low-density non-crystalline InGaZnO4 (mass density 5.53 g/cm³), nearest metal to an H on metal at an O vacancy holding one H (charge -1; with two electrons trapped on metals); LAK ΔSCF on r²SCAN geometries (remark: not checked against measurements; a learned potential made the glass; without the cell's charged background, about 0.2 eV higher per unit of positive charge; some sites may ionize in a larger cell; some sites aren't minima in HSE06; some sites include a lasting rearrangement of the glass; most sites are probably less stable than at charge +1); core-level Ga 2p binding-energy shift (relative to its element's mean in the defect-free film, mean over 14 sites where that is Ga): -0.02 eV; core-level Ga 2p binding-energy shift (relative to its element's mean in the defect-free film, lowest of 14 sites where that is Ga): -0.47 eV; core-level Ga 2p binding-energy shift (relative to its element's mean in the defect-free film, highest of 14 sites where that is Ga): 0.84 eV